Q: What does PBEsol give for Sn6PbSi3 in Cm (remark: doubtful)?
A: The near-Fermi-level density of states (DOS, window half-width ≈ 0.2 eV) is 0.043 states/eV per atom.